Calculated properties

## CdS₀.₃₁₂₅Se₀.₆₈₇₅/CdSe, pseudomorphic on GaSb(001)
HSE06 + spin-orbit coupling results
conduction band lineup (CdSe measured from CdS₀.₃₁₂₅Se₀.₆₈₇₅): -0.0300 eV
valence band lineup (CdS₀.₃₁₂₅Se₀.₆₈₇₅ measured from CdSe): -0.0893 eV
calculated Eg(CdS₀.₃₁₂₅Se₀.₆₈₇₅): 1.51 eV
calculated Eg(CdSe): 1.39 eV

## In₀.₂₅Ga₀.₇₅As₀.₁₈₇₅Sb₀.₈₁₂₅/In₀.₃₇₅Al₀.₂₅Ga₀.₃₇₅As₀.₂₅Sb₀.₇₅, pseudomorphic on GaSb(001)
HSE06 + spin-orbit coupling results
valence band lineup (In₀.₂₅Ga₀.₇₅As₀.₁₈₇₅Sb₀.₈₁₂₅ measured from In₀.₃₇₅Al₀.₂₅Ga₀.₃₇₅As₀.₂₅Sb₀.₇₅): 0.118 eV
calculated Eg(In₀.₂₅Ga₀.₇₅As₀.₁₈₇₅Sb₀.₈₁₂₅): 0.335 eV

## P4/nmm CuMnAs(100) on P-3m1 SrZn2As2(0001)
r²SCAN+rVV10 results
remark: this method failed a lab check: work of separation
work per unit area to separate the interface into two free surfaces: 1.27 J m⁻²

## NbN(10-11) [P-6m2]/CaMg₂As₂(0001) [P-3m1] junction
r²SCAN+rVV10 results
shortest interatomic distance across the interface: 2.32 Å
interface dipole barrier: 1.41 eV

## Mo₂GaC(10-12) [P6₃/mmc]/LaOCl(001) [P4/nmm] junction
r²SCAN+rVV10 results
remark: this method failed a lab check: work of separation
work per unit area to separate the interface into two free surfaces: 0.621 J m⁻²

## Mo₂N(001) [I4₁/amd]/InGaAs₂(001) [P-4m2] [zincblende (100)] Schottky contact
r²SCAN+rVV10 with HSE06 band edges results
remark: this method failed a lab check: a barrier's change between two metals on one substrate
Schottky barrier height for electrons: 0.247 eV
Schottky barrier height for holes: 0.312 eV

## ZrRh₃(111) [Pm-3m]/MoS₂(0001) [P6₃/mmc] Schottky contact
r²SCAN+rVV10 with HSE06 band edges results
remark: this method failed a lab check: a barrier's change between two metals on one substrate
Schottky barrier height for electrons: 0.513 eV
Schottky barrier height for holes: 0.933 eV

## Ba₂CaWO₆(101) [I4/m]/MoSe₂(0001) [P6₃/mmc] junction
r²SCAN+rVV10 results
work per unit area to separate the interface into two free surfaces: 0.419 J m⁻²
shortest interatomic distance across the interface: 3.03 Å
interface dipole barrier: -1.06 eV

## FeP₂(010) [Pnnm] with a PbSe(111) [Fm-3m] overlayer
r²SCAN+rVV10 with HSE06 band edges results
valence band lineup (PbSe measured from FeP₂): 1.24 eV
conduction band lineup (PbSe measured from FeP₂): -0.0667 eV

## MoS₂(0001) [R3m]/PtO₂(110) [Pnnm] junction
r²SCAN+rVV10 results
work per unit area to separate the interface into two free surfaces: 0.505 J m⁻²
shortest interatomic distance across the interface: 2.65 Å
interface dipole barrier: -1.51 eV

## 1L-YOI/1L-MoTe₂
HSE06 with r²SCAN's spin-orbit shift results
calculated Eg(MoTe₂): 1.37 eV
calculated Eg(YOI): 4.44 eV

## Heusler Fe₂MnSi
r²SCAN results
bulk modulus K: 223 GPa

## VRh₃(110) [Pm-3m]/Sb₂S₃(101) [Pnma] junction, coincidence cell 2
r²SCAN+rVV10 results
remark: this method failed a lab check: work of separation
work per unit area to separate the interface into two free surfaces: 3.05 J m⁻²

## ScB₂(11-20) [P6/mmm]/TiO₂(112) [I4₁/amd] junction
r²SCAN+rVV10 results
remark: this method failed a lab check: work of separation
work per unit area to separate the interface into two free surfaces: 1.98 J m⁻²

## Ag₃Sn(001) [Pmmn]/ScAl₃N₄(010) [Cm] [wurtzite (11-20)] junction
r²SCAN+rVV10 results
remark: this method failed a lab check: work of separation
work per unit area to separate the interface into two free surfaces: 1.05 J m⁻²

## Au(100) [Fm-3m]/AgInSe₂(110) [I-42d] junction
r²SCAN+rVV10 results
remark: this method failed a lab check: work of separation
work per unit area to separate the interface into two free surfaces: 1.10 J m⁻²

## TaP(103) [I4₁md]/ScAlN₂(010) [Pmc2₁] [wurtzite (10-10)] Schottky contact, coincidence cell 3
r²SCAN+rVV10 with HSE06 band edges results
remark: this method failed a lab check: a barrier's change between two metals on one substrate
Schottky barrier height for electrons: 1.99 eV
Schottky barrier height for holes: 2.22 eV

## PrCd(110) [Pm-3m]/Ca₃VN₃(001) [Cmcm] junction
r²SCAN+rVV10 results
remark: this method failed a lab check: work of separation
work per unit area to separate the interface into two free surfaces: 1.54 J m⁻²

## KO(110) [Cmce]/SnO₂(100) [P4₂/mnm] junction
r²SCAN+rVV10 results
work per unit area to separate the interface into two free surfaces: 1.04 J m⁻²
shortest interatomic distance across the interface: 2.15 Å
interface dipole barrier: -4.31 eV

## Fddd TiSi2(001) on I-42d ZnSiAs2(110)
r²SCAN+rVV10 results
remark: this method failed a lab check: work of separation
work per unit area to separate the interface into two free surfaces: 1.42 J m⁻²

## ML Sb₂Te₃ on a RuO₂(110) electrode
r²SCAN+rVV10 with HSE06 band edges results
remark: the sheet didn't stay whole; this method failed a lab check: a barrier's change between two contacts, against spectra
Schottky barrier height for electrons: 0.282 eV
Schottky barrier height for holes: 0.452 eV

## WTe2 on Mo0.75W0.25Te2
r²SCAN+rVV10 with HSE06 band edges results
conduction band lineup (WTe₂ measured from Mo₀.₇₅W₀.₂₅Te₂): 0.0662 eV

## cubic double perovskite Ba₂YBiO₆
r²SCAN results
epitaxial strain on germanium (001) at the optimal symmetry-conserving lattice match: 6.8 %
area of the smallest cell lattice-matched to germanium (001) to within 2%: 145 Å²
misfit strain for the best simple symmetry-preserving match to Ge(001): 6.8 %
lattice mismatch strain with Ge(001) at the best simple match: 6.8 %

## 1L-arsenene/1L-Sb₂Te₃
r²SCAN+rVV10 with HSE06 band edges results
remark: this method failed a lab check: barrier for holes
valence band lineup (Sb₂Te₃ measured from arsenene): 0.463 eV

## ZnBe3Te4 in P-43m
HISS results
calculated HISS band gap: 2.98 eV
offset of the lowest direct gap above the band gap calculated with HISS: 0.00 eV

## ZrGe₂/InAlP₂(001) Schottky junction
r²SCAN with HSE06 band edges results
remark: this method failed a lab check: a barrier's change between two contacts on one III–V crystal; this method failed a lab check: a barrier's change between two nitrides or other such compounds on Si or Ge
Schottky barrier height for electrons: 0.936 eV
Schottky barrier height for holes: 1.30 eV

## BaAgSb(0001) [P6₃/mmc] with a SrMg₂N₂(0001) [P-3m1] overlayer
r²SCAN+rVV10 with HSE06 band edges results
valence band lineup (SrMg₂N₂ measured from BaAgSb): -2.10 eV
conduction band lineup (SrMg₂N₂ measured from BaAgSb): 0.488 eV

## TiN(100) [Fm-3m]/InP(100) [F-43m] Schottky contact
r²SCAN+rVV10 with HSE06 band edges results
remark: this method failed a lab check: a barrier's change between two metals on one substrate
Schottky barrier height for electrons: 0.149 eV
Schottky barrier height for holes: 1.23 eV

## Bi₂O₂Se(103) [I4/mmm] with a SiS₂(110) [Ibam] overlayer
r²SCAN+rVV10 with HSE06 band edges results
valence band lineup (SiS₂ measured from Bi₂O₂Se): -1.56 eV
conduction band lineup (SiS₂ measured from Bi₂O₂Se): 1.37 eV

## Fm-3m Au(111) on R-3m Tl2O(0001)
r²SCAN+rVV10 results
remark: this method failed a lab check: work of separation
work per unit area to separate the interface into two free surfaces: 0.947 J m⁻²

## GaAs/In₀.₃₁₂₅Al₀.₁₂₅Ga₀.₅₆₂₅As, pseudomorphic on GaAs(001)
HSE06 + spin-orbit coupling results
conduction band lineup (In₀.₃₁₂₅Al₀.₁₂₅Ga₀.₅₆₂₅As measured from GaAs): -0.144 eV
valence band lineup (GaAs measured from In₀.₃₁₂₅Al₀.₁₂₅Ga₀.₅₆₂₅As): -0.0694 eV
calculated Eg(GaAs): 1.30 eV
calculated Eg(In₀.₃₁₂₅Al₀.₁₂₅Ga₀.₅₆₂₅As): 1.09 eV

## gold neptunium nitride (AuNpN) in No. 129
r²SCAN results
volumetric mass density: 13.66 g/cc
ΔE vs. competing phases: -28 meV per atom
cohesive energy per atom: 5.33 eV per atom
density of states at the Fermi level: 0.43 per eV per atom